Simulation summary

- GaCdCuS₃ [Cm]: a search for surface states (r2SCAN+rVV10) calculated band gap narrowing due to unoccupied surface states 0.00 eV, calculated extension of filled surface states into the gap from the valence band edge 0.00 eV, calculated total in-gap energy width of surface states 0.00 eV